DFT results

Task: estimate the HSE06-D3(BJ)//r2SCAN+rVV10 result for the etch step (*O)2SiF2 + HF(g) + NH3(g) → (*O)SiF3 + *OH + NH3(g) (HF breaking the Si-O back bond, with NH3 as the proton's relay; once the site has reacted with 1 HF) on (10-10) face of α-quartz SiO2 carrying 7.6 vicinal silanol groups per nm² (simulation box with 1.31 nm² in-plane area).
Answer: computed gap between the highest occupied and lowest unoccupied levels of the thin slab before reaction, including surface states 7.31 eV, E_HOMO − E_vac of the slab before reaction -9.24 eV, lowest unoccupied level of the slab relative to the vacuum level before reaction -1.93 eV, computed thin-slab E_gap incl. surface states after reaction and desorption of any volatile product 7.35 eV, vacuum-referenced energy of the slab's highest occupied state after reaction and desorption of any volatile product -9.08 eV and lowest unoccupied eigenvalue of the reacted slab, referenced to the vacuum level, with no gas-phase products present -1.73 eV

Q: What does PBEsol ΔSCF on r2SCAN+rVV10 geometries give for a surface Zr atom (bonded to 6 O, and to N of the adsorbate; 1.0 Å below the adsorbate-free surface's top heavy atom) beside the adsorbed product of the step O-H* + Zr(NEtMe)4 → O-Zr(NEtMe)3* + HNEtMe on hydroxylated monoclinic ZrO2 (001) facet with 7.5 μ-OH groups per nm² (surface concentration Γ = 0.93 nm⁻²) (remark: its lab check passed, but had no case like this; its calibration, in a metal, may not carry over; the product may have lower forms; less sure for a transition metal in a compound)?
A: The Zr 3d5/2 core-level binding energy (CLBE, from the surface's pre-adsorption vacuum level, aligned to one measured peak) is 186.17 eV.

Q: What does r2SCAN give for an isolated [100] nanowire with a diameter of 1.47 nm, made of orthorhombic TiSi2 (titanium disilicide) (Cmcm) (wire stoichiometry Ti14Si28, 42 atoms in the 1D unit cell) (remark: this method missed its lab check on elements' work functions; magnetic here, unlike the bulk, perhaps spuriously)?
A: The electron work function is 4.30 eV.

Q: What does r2SCAN+rVV10 on r2SCAN geometries give for an excess Sn atom in non-crystalline La2O3 (charge q = +4, EF − E_VBM = Eg/2, mean of the per-cell minimum-energy sites) (remark: not checked against measurements; a learned potential made the glass; the glass settled further in some cells)?
A: The solution energy relative to bulk Sn is 0.04 eV and the solution energy relative to an isolated Sn atom is -3.35 eV.

Q: What does r2SCAN ΔSCF on r2SCAN+rVV10 geometries give for an O atom (bonded to N of the surface) of reacted O3 (split into H2NO (with NH2 from the slab, with no bond to the surface) and O2 (on Ga)) on GaN(10-10) with one NH2 on each surface Ga atom and one H on each surface N atom (surface concentration Γ = 1.01 nm⁻²) (remark: its lab check passed, but had no case like this; other products may be lower; less sure, as electrons probably drifted into a level that the hole pulls down)?
A: The O 1s core-level binding energy (CLBE, from the surface's pre-adsorption vacuum level, aligned to one measured peak) is 537.02 eV.

Task: estimate the HSE06 on r2SCAN geometries result for substitutional In on the Ga site at the Ga core of the undissociated 60° dislocation in cubic GaP (gallium(III) phosphide) (F-43m) (Burgers vector 1/2⟨110⟩, line along ⟨110⟩, glide plane (111), core structure: glide set, with a 5/7 ring and a single period, one defect per 15.4 Å of line) (remark: the same calculation in r2SCAN missed its lab check in Si).
Answer: segregation energy to the dislocation for charge state 0, sign chosen so that positive means attraction 0.40 eV

Q: What does r2SCAN-D4/SMD//B3LYP-D4 give for the aqueous cleavage of the Hf-N bond of Hf(NH2)3-NHHf(NH2)3 (a cluster model of a nitrogen-rich nitride of Hf) by H2O2 (keeping its O-O bond) (explicit solvation by 3 further H2O, 1 mol dm⁻³ etchant, mechanism in which the metal first coordinates the new ligand) (remark: this method missed its lab check; includes the metal's uptake of water; the metal may hold too few waters; forms with a further bridge, which can be much lower, were left out)?
A: The G(TS2) − G(separated reactants) for H transfer at 25 °C is -434.8 kJ/mol.

Q: What does HSE06-D3(BJ)//r2SCAN+rVV10 give for the reaction OH* + phenol → OPh* + H2O (surface group's replacement) on hydroxylated wurtzite ZnO(0001), with 5.6 bridging OH per nm² (1.08 nm² cell) (remark: not checked against measurements; no saddle was found; the barrier from the intact adsorbed state is unknown; the polar slab has an unscreened field; the product isn't quite the equation's)?
A: The overall energy barrier including desorption (largest rise from any state to a later one) is 1.35 eV.

Q: What does ωB97X-D3(BJ) give for the gas-phase protolysis Sn(CH3)3Cl + HCl → Sn(CH3)2Cl2 + CH4?
A: The entropy of reaction at 298 K and 1 bar is -6.4 J/(mol K) and the reaction zero-point energy change ΔE_ZPE is 8.7 kJ/mol.

Q: What does HSE06 ΔSCF on r2SCAN+rVV10 geometries give for a surface Hf atom (bonded to 5 O, and to C of the adsorbate; 0.7 Å below the adsorbate-free surface's top heavy atom) beside intact adsorbed InMe3 on bare monoclinic HfO2(001) (coverage 0.95 per nm²) (remark: its lab check passed, but had no case like this; the surface is metastable, as it has a lower form; its calibration, in a metal, may not carry over; less sure for a transition metal in a compound)?
A: The Hf 4f7/2 core-level binding energy (CLBE, from the surface's pre-adsorption vacuum level, aligned to one measured peak) is 22.12 eV.

Task: estimate the HSE06 on r2SCAN+rVV10 geometries result for h-BN-like Al0.75Sc0.25N with 6.25% Zr and 2.08% compensating vacancies on the cation sublattice, constrained to be planar (epitaxially strained to the (0001) plane of the wurtzite phase at -3% biaxial strain, single Al32Sc12Zr3N48 SQS) (remark: this method missed its lab check).
Answer: computed band-gap energy (counting any defect levels) 2.88 eV

Q: What does r2SCAN give for H_i at the 30° Sb-core Shockley partial in cubic AlSb (aluminium antimonide) (F-43m) (Burgers vector 1/6⟨112⟩, line along ⟨110⟩, glide plane (111), core structure: glide set, with its core atoms paired along the line, one defect per 17.5 Å of line) (remark: this method missed its lab check in Si; the core shifts or is rebuilt, so it depends on the defects' spacing; includes the potential of a charged line, which depends on the cell)?
A: The segregation energy to the dislocation for charge state -1, sign chosen so that positive means attraction is 0.91 eV and the segregation energy to the dislocation for charge state +1, sign chosen so that positive means attraction is 0.05 eV.

Task: estimate the PBEsol result for Ni45Al30C25 (amorphous) (melt-quench model) (remark: some light atoms bonded to each other; not fully relaxed; a learned potential made the glass).
Answer: typical C–C NN distance 1.40 angstrom, typical interatomic distance from carbon to the closest aluminum 2.16 angstrom, typical interatomic distance from carbon to the closest nickel 1.91 angstrom, typical Al–Al NN distance 2.74 angstrom, typical interatomic distance from aluminum to the closest nickel 2.38 angstrom and typical Ni–Ni NN distance 2.46 angstrom

Q: What does HSE06 on r2SCAN geometries give for an O atom (bonded to 1 Ga and 3 Zn; 2.89 Å from the defect) at an O vacancy (charge +2; the missing O was bonded to 1 In, 1 Ga and 1 Zn; nearest metals Zn at 1.9 Å, In at 2.2 Å, Zn at 2.5 Å, Ga at 3.1 Å and Zn at 3.4 Å) in amorphous InGaZnO4 generated with a cooling rate of 270 K/ps (remark: such values missed their lab check; a learned potential made the glass; includes a lasting rearrangement of the glass)?
A: The ¹⁷O QCC (C_Q) is 2.10 MHz.

Task: estimate the r2SCAN-D4//ωB97X-D3(BJ) result for the gas-phase dissociation SbH(iPr)2 → Sb(iPr)2 + H (remark: not checked against measurements).
Answer: ΔE_diss(0 K) 2.76 eV

Task: estimate the rev-vdW-DF2 result for CH2 adsorbed on Ir(111) precovered with 7.8 Cl per nm² (1.03 nm² cell) (remark: the layer rearranges into a higher form than its reference, and a lower one may exist; the search may have missed a lower arrangement of the layer).
Answer: net charge of the adsorbed species by Bader analysis -0.14 e, adsorbate-induced work function change -0.18 eV and highest harmonic wavenumber of the adsorbate 3033 1/cm

Q: What does PBEsol on r2SCAN geometries give for dissolved Sb in Zr (P63/mmc) (remark: the same calculation in r2SCAN missed its lab check on differences between solutes)?
A: The equilibrium vacancy-mechanism diffusion activation energy Q, measured from its lowest-energy site is 3.04 eV.

Task: estimate the PBEsol result for Be/Hf co-substituted GaN in the layered hexagonal phase, kept flat, with cation-site fractions of 25% and 25%, respectively (relaxed lattice parameters and positions (zero stress), one Ga24Be12Hf12N48 SQS, no configurational averaging) (remark: not checked against measurements).
Answer: relative energy (wurtzite phase = 0) 205.6 meV per formula unit

Q: What does r2SCAN give for H interstitial in amorphous In-Al-Zn-O (In:Al:Zn = 3:1:2) (average of O sites with first-shell composition In3Zn1) (remark: a learned potential made the glass; not checked against measurements)?
A: The energy referenced to the average over O sites, charge +1 is -0.03 eV.

Q: What does PBEsol give for diffusion of Ag within the plane of the Σ3 (112)/[1-10] symmetric tilt GB of FCC Rh (remark: the same calculation in r2SCAN missed its lab check)?
A: The segregation energy referenced to the solute's lowest-energy site in bulk Rh (negative values favor segregation) is -0.36 eV.

Q: What does r2SCAN+rVV10 give for magnesium-doped ZrO2, monoclinic P21/c polymorph, 6.25% cation-site substitution, 3.12% of O sites vacant as compensation (coherent with the (001) plane of the polar phase at 0% biaxial strain, in its own most stable orientation, one SQS supercell (Zr30Mg2O62))?
A: The average biaxial film stress σf (compressive negative) is -0.7 GPa.

Q: What does ωB97M-V/C-PCM//B3LYP-D4 with no outer waters give for C2H3O2⁻ binding to [Cd(C2H3O2)(H2O)6]⁺ in water to give [Cd(C2H3O2)2(H2O)3] with release of 3 H2O (ligand, in any protonation state: acetate) (remark: the same calculation in ωB97M-V/SMD missed its lab check)?
A: The log10 K_assoc at T = 25 °C is 11.8.

Q: What does PBEsol ΔSCF on r2SCAN+rVV10 geometries give for a C atom (bonded to H and 2 C) of intact adsorbed hexafluoroacetylacetone (enol) on bare In0.5Ga0.5As (110) substrate (surface concentration Γ = 0.69 nm⁻²) (remark: not checked against measurements; the alloy is an ordered stand-in)?
A: The C 1s core-level shift relative to C bonded to H and 2 C in gas-phase Hhfac is -2.63 eV.

Task: estimate the r2SCAN+rVV10 result for the reaction ZrH2* + 2 F* → Zr vacancy + ZrH2F2(g) at a top Zr atom (originally bonded to 6 F; already out on the surface, 6.4 Å from its lattice site) on F-covered monoclinic ZrO2(-111), 18.0 F atoms/nm² (on a reconstructed surface, cell area 1.33 nm²) (remark: not checked against measurements; includes a rearrangement of the surface; the surface has many rebuilt forms, and lower ones may exist; the surface is metastable, as it has a lower form).
Answer: desorption energy of the volatile etch product 3.19 eV

Task: estimate the harmonic transition-state theory on r2SCAN+rVV10//rev-vdW-DF2 result for the reaction Ru(chd)(CO)3* → Ru(chd)(CO)2* + CO* on Al-terminated RuAl(100) precovered with 16.1 H per nm² (1.61 nm² cell, chd: 1,3-cyclohexadiene) (remark: the same calculation in rev-vdW-DF2 missed its lab check on clean surfaces' barriers; the saddle has no imaginary mode on a rigid slab; the saddle is mainly another motion than the bond's breaking; may be too fast, as any rise to the separated fragments isn't counted).
Answer: log10 of the forward rate constant in s⁻¹ at 200 °C 13.0, log10 of the forward rate constant in s⁻¹ at 300 °C 13.1, log10 of the forward rate constant in s⁻¹ at 400 °C 13.1 and log10(sr) at 300 °C, with sr the reactive sticking coefficient without blocking by the layer 0.0

Task: estimate the r2SCAN result for an O atom (bonded to 2 Ga and 1 Zn; 3.50 Å from the defect) at an O vacancy holding two H (charge +2; as one H on metal and a hydroxyl; the missing O was bonded to 3 Ga; nearest metals Ga at 1.6 Å, Ga at 2.6 Å, Ga at 3.0 Å, Ga at 3.3 Å and Ga at 3.3 Å) in amorphous Ga-Zn oxide (Ga:Zn = 5:1) (remark: not checked against measurements; a learned potential made the glass; without the cell's charged background, about 0.2 eV higher per unit of positive charge; with the core hole its sign may differ).
Answer: initial-state O 1s core-level binding energy shift relative to the O average in the defect-free film 0.09 eV and initial-state O 1s core-level shift (CLS) from the same atom's binding energy in the pristine structure 0.06 eV

Q: What does DD-RSH-CAM give for a rhenium-for-arsenic substitution in monoclinic As2Se3 (arsenic(III) selenide) (C2/m) (4i Wyckoff site, 6 Se neighbours, mean distance 2.68 Å)?
A: The nearest-neighbor Re-As distance (charge state -2) is 2.39 angstrom and the displacement of Re from the lattice site in charge state -2 is 0.57 angstrom.

Task: estimate the r2SCAN on HSE06 geometries result for the fluorine-calcium pair (F_{O}–Ca_{Al}) in alpha-aluminium oxide (charge -1, spin 1/2, about C1 symmetry, nucleus: Al with 5 O at 1.81 to 2.04 Å, 2.72 Å from the atom with the most spin) (remark: this charge is never the stable one).
Answer: aluminum-27 nuclear quadrupole coupling eQV_zz/h -4.81 MHz and spin density integrated over the atom's Voronoi cell 0.078 electrons

Task: estimate the HSE06 on r2SCAN geometries result for an In atom (bonded to 5 O and 1 H; to 5 O without the defect; 1.88 Å from the defect) at interstitial H (charge -1; as H on metal; nearest metals Ga at 1.8 Å, In at 1.9 Å, Ga at 2.5 Å, Ga at 2.9 Å and Ga at 3.1 Å) in amorphous oxide of In and Ga in the atomic ratio 2:1 (remark: such values missed their lab check, which had only other elements; a learned potential made the glass; usually not the lowest form at this charge).
Answer: ¹¹⁵In quadrupolar coupling constant C_Q 303 MHz

Task: estimate the r2SCAN on r2SCAN+rVV10 geometries result for the reaction Ge-O + HCl → Ge-Cl + H-O of one molecule with one Ge-O bond in non-crystalline GeO2 (average of 3 typical bonds) (remark: barely checked against measurements; a learned potential made the glass; probably about 0.2 eV too low, to judge by coupled cluster on molecules; at some sites the attacked bond doesn't fully break; a higher saddle may lie on the way; at some sites a higher saddle may lie on the way).
Answer: reaction barrier measured from the free molecule and the empty glass 0.90 eV and energy barrier relative to the most stable pre-reaction complex at the bond 0.98 eV

Q: What does optB86b-vdW give for a bilayer of HfSSe (S-Hf-Se from the bottom) on HfSe2 in AbC BcA stacking (sites lettered from the bottom, anions in capitals, strained to a common lattice) (remark: not checked against measurements)?
A: The valence band edge Ev relative to the vacuum above the top surface is -5.579 eV and the CBM energy referenced to the top-surface vacuum level is -5.298 eV.

Task: estimate the r2SCAN result for Ga vacancy near the interface of coherently strained Al0.25Ga0.75N on GaN(0001) (1.0 Å into the Al0.25Ga0.75N from interface 2, the N face, (000-1), of GaN against Al0.25Ga0.75N, at a site bonded to 4 N, Fermi level at the VBM of GaN, against α-Ga) (remark: one site in one model; the defect moves or rebonds away from this site; not converged with the cell's size; not checked against measurements).
Answer: formation energy of the defect with charge q = +3 7.41 eV